Compound  Symmetry  Case  Method  Remark  Result
diffusion of the Al_i defect along the Σ = 5 (310)[001] symmetric tilt CSL boundary in NiAl of the CsCl structure type  -  -  DFT (r2SCAN)  not checked against measurements; a path might leave an antisite behind; may depend on the cell's width  [1-30] migration barrier 2.73 eV
low-density amorphous InGaZnO4 (4.75 g/cm³)  -  Ga atom (neighbours O at 1.81, 1.81 and 1.85 Å; H at 1.65 Å; nearest metal In at 2.95 Å; 1.65 Å from the defect) at an O vacancy holding one H (charge -1; as H on metal; the missing O was bonded to 2 In and 1 Ga; nearest metals Ga at 1.9 Å, In at 2.0 Å, In at 3.1 Å, Zn at 3.1 Å and In at 3.8 Å)  DFT (r2SCAN)  such values missed their lab check; a learned potential made the glass; it may ionize in a larger cell; metals trap two of the electrons, and in HSE06 such forms are almost never as stable as charge +1  ⁷¹Ga NMR quadrupolar coupling parameter C_Q 13.1 MHz; quadrupolar asymmetry parameter ηQ 0.23
single Pd atom on suspended graphene with a hexavacancy (one C6 ring missing) whose 6 rim atoms are each saturated with one F  -  -  HSE06+rVV10 on r²SCAN+rVV10 geometries  the same calculation in r2SCAN+rVV10 missed its lab check  Eb at the lowest-energy site, relative to the free atom (positive = bound) 1.43 eV; transition-state energy relative to the isolated atom, for passage through the sheet 0.87 eV; ΔE at the most stable site, relative to an adatom on the defect-free sheet -0.24 eV; transition-state energy for passing through the sheet, relative to an adatom on the pristine sheet 2.05 eV
bond cleavage in Mo(NH2)I* yielding Mo(NH2)* and I* on the Mo/N-terminated (001) facet of β-phase Mo2N  -  -  optB88-vdW//rev-vdW-DF2  the same calculation in rev-vdW-DF2 missed its lab check; the program warned about an electronic state  activation energy from the adsorbed reactant 0.31 eV
gaseous MoCl2(OMe)⁻  -  quintet, anion of: dichloro(methoxo)molybdenum  ωB97X-D3(BJ)  -  Hirshfeld charge on Mo 0.31 e; Hirshfeld net atomic charge on each chlorine -0.46 e; Hirshfeld (stockholder) charge of coordinated methoxide -0.42 e; Hirshfeld spin population ρ_spin(Mo) 3.57; Hirshfeld spin population on each Cl atom 0.12; Hirshfeld spin population on the methoxy ligand 0.16
gas-phase dissociation Pd(allyl)H⁺ (rearranged) → PdH + allyl⁺  -  -  ωB97M-V//ωB97X-D3(BJ)  not checked against measurements; unsure, as CCSD(T) disagrees  ΔE_diss(0 K) 3.39 eV
hydrogenated a-SiCN containing 39 atom % H (Si36N22C28H54 supercell)  -  reaction Si-H + HCl → Si-Cl + H2 of one molecule with one Si-H bond, scissile bond 1.5 Å, one site picked for a low-lying TS, Si reaction center bound to 1 H, 2 N and 1 C, departing H bound to 1 Si  rev-vdW-DF2 on r²SCAN+rVV10 geometries  not checked against measurements; the glass is a bond-switching model  ΔE(free molecule + empty glass → pre-reaction complex) 0.35 eV
ZnMe2 adsorbed on bare monoclinic ZrO2(-111)  -  adsorbed as the whole molecule, 0.75 per square nanometre  RPBE-D3//r²SCAN+rVV10  not checked against measurements  energy of adsorption, negative when adsorption is favorable -0.64 eV
amorphous In-Ga oxide (In:Ga = 1:1)  -  O atom (bonded to 1 In and 2 Ga; 2.98 Å from the defect) at an O vacancy (charge +2; the missing O was bonded to 1 In and 3 Ga; nearest metals In at 2.0 Å, Ga at 2.3 Å, Ga at 2.5 Å, Ga at 2.6 Å and Ga at 2.9 Å)  LAK on r²SCAN geometries  such values missed their lab check; a learned potential made the glass  ¹⁷O quadrupolar coupling constant C_Q 5.05 MHz
C54 TiSi2  Fddd, #70  P_Si  RPBE  not checked against measurements  relaxation volume ΔV_rel -1.6 Å3; strain derivative of the formation energy under tensile biaxial strain in the (001) plane 12 meV/%; strain derivative of the defect formation energy under uniaxial tension along [100] 6 meV/%
Ir(acac)(CO)2 adsorbed on Ir(111) precovered with 1.2 acac per nm²  -  1.61 nm² cell, acac: acetylacetonate  rev-vdW-DF2  this method missed its lab check on clean surfaces  Ead (negative = bound) -2.75 eV; change in E_ads with respect to the pristine surface (positive = less strongly bound) 0.24 eV
NH adsorption complex on clean Mo(110)  -  adsorbed as the whole molecule, 0.89 per square nanometre  RPBE  -  d_min(N_ads-Mo_surf) 2.10 angstrom
a-In–Ga–Zn–O with cation ratio In:Ga:Zn = 3:1:1  -  O atom (of a hydroxyl; neighbours Zn at 1.95 Å (which has 4 O), Zn at 2.03 Å (4 O), In at 2.18 Å (5 O); H at 0.969 Å; 0.97 Å from the defect) at interstitial H (charge -1; as a hydroxyl; nearest metals Zn at 2.3 Å, Zn at 2.5 Å, In at 2.5 Å, In at 2.8 Å and Ga at 3.0 Å)  LAK on r²SCAN geometries  such values missed their lab check; a learned potential made the glass; metals trap two of the electrons, and in HSE06 such forms are almost never as stable as charge +1; includes a lasting rearrangement of the glass  ¹⁷O quadrupolar coupling constant C_Q -6.58 MHz; quadrupolar asymmetry parameter ηQ 0.13
amorphous SiO2 with 4.1 OH/nm²  -  reaction C5H9O2* + H2O → tBuCOOH + OH* at a full inhibitor layer of pivalic acid (bound by tBuCOOH + OH* → C5H9O2* + H2O; 2.8 per nm²), supercell area of 1.45 nm²  HSE06-D3(BJ)//r²SCAN+rVV10  r2SCAN+rVV10 missed its lab check on layers' densities and losses; a higher saddle may lie on the way; one patch of a glass that a learned potential made; the slab has a lower form  barrier height measured from the adsorbed state 0.80 eV; transition-state energy relative to the separated reactants 0.34 eV
single W vacancy at the bcc-W(310) surface  -  bulk-truncated surface  PBEsol + transition-state theory with r²SCAN vibrations  the same calculation in r2SCAN missed its lab check on pure metals' adatoms  base-10 logarithm of the defect diffusion coefficient (cm²/s) across [001] at 300 °C -24.7; log10 of the surface mass-transport diffusion coefficient δD across [001] in cm³/s at 100 °C -49.8; log10 of the surface mass-transport diffusion coefficient δD across [001] in cm³/s at 300 °C -35.5; log10 of the surface mass-transport diffusion coefficient δD across [001] in cm³/s at 400 °C -31.5
scandium-doped AlN, rocksalt phase, doping level 16.7% of cation sites  -  zero pressure, one Al40Sc8N48 SQS  DFT (LDA)  the same calculation in r2SCAN+rVV10 missed its lab check  relative energy with respect to the wurtzite phase 99.6 meV per formula unit
gas-phase oxidative addition MoCp2 + SiH2Cl2 → MoH(SiHCl2)Cp2  -  -  PW6B95-D3(BJ)//ωB97X-D3(BJ)  the same calculation in ωB97M-V missed its lab check on activation energies  ΔH‡(298 K) relative to separated reactants on the triplet surface -9.3 kJ/mol
gas-phase dissociation MoCp(OH)2 → Mo(OH)2 + Cp  -  -  B2GP-PLYP-D3(BJ)//ωB97X-D3(BJ)  not checked against measurements; a ground state's spin is unsure  0 K bond dissociation energy 3.66 eV
Br atom transfer from adsorbed WBr5 to the Si-terminated (112) surface of tetragonal WSi2, leaving WBr4*  -  -  r²SCAN+rVV10//rev-vdW-DF2  this method puts whole depositions too far uphill; the surface itself rearranges  ΔEr (each adsorbed species calculated separately) -0.44 eV
a-In–Ga–Zn–O with cation ratio In:Ga:Zn = 5:1:6  -  In atom (bonded to 5 O; 2.63 Å from the defect) at interstitial H (charge -1; as a hydroxyl; nearest metals Zn at 2.5 Å, In at 2.6 Å, In at 2.6 Å, Ga at 2.7 Å and Zn at 2.9 Å)  DFT (r2SCAN)  not checked against measurements; a learned potential made the glass; it may ionize in a larger cell; metals trap two of the electrons, and in HSE06 such forms are almost never as stable as charge +1; without the cell's charged background, about 0.2 eV higher per unit of positive charge; with the core hole its sign may differ  In 1s binding energy shift in the initial-state approximation, relative to the In mean in the pristine film -0.33 eV; initial-state ΔBE(In 1s) vs. the same atom without the defect 0.09 eV
a-In–Ga–Zn–O with cation ratio In:Ga:Zn = 10:1:1  -  In atom (bonded to 5 O at 2.08 to 2.16 Å), melt-quench model no. 3, without defects  r²SCAN with semicore states  such values missed their lab check, which had only other elements; a learned potential made the glass  QCC C_Q for In-115 209 MHz
bare C54-TiSi2(001) versus amorphous HfO2 with 6.7 OH per nm²  -  initial uptake of MoO2Cl2 after the inhibitor 3-hexyne (100 Pa; a layer with a one-molecule gap in each cell wherever it stays), precursor at 10 Pa  transition-state theory on r²SCAN+rVV10 (no better than guessing on published processes)  this method missed its lab check on sticking probabilities; first steps on ideal surfaces, not a film's selectivity; one patch of a glass that a learned potential made; the slab has a lower form; this approach missed its lab check on selectivity; uptake on TiSi2(001) may be too high  log10(rate on TiSi2(001) / rate on HfO2) at 250 °C 0.0; log10(rate on TiSi2(001) / rate on HfO2) at 400 °C 0.0; log10(rate on TiSi2(001) / rate on HfO2) at 550 °C 0.0
H-saturated Si(100)-(2×1) dimer surface, one H per dimer atom  -  reaction Si-H* + SiH2(NEt2)2 → Si-SiH2(NEt2)* + HNEt2 (ligand exchange on a hydrogen-ended surface), surface supercell of 1.18 nm²  HSE06-D3(BJ)//r²SCAN+rVV10  not checked against measurements; a higher saddle may lie on the way; a lower path may exist; crowded by its periodic images; the by-product is still bonded; the saddle covers only part of the step; the saddle may be that of another motion  reverse barrier from the adsorbed products 0.21 eV
cubic In2O3  -  Cr_In, In site surrounded by 6 O atoms averaging 2.18 Å away, m_tot(q = +1) = 2 μB, m_tot(q = 0) = 3 μB, q = +1 not in its ground-state configuration  DFT (r2SCAN)  such values missed their lab check  effective phonon energy ħΩ in charge state +1, along the +1/0 configuration coordinate 49 meV; Franck–Condon shift dFC in charge state 0, from the geometry of charge state +1 0.78 eV; Huang–Rhys factor S for relaxation in charge state 0 from the geometry of charge state +1 15; effective phonon energy ħΩ in charge state 0, along the +1/0 configuration coordinate 48 meV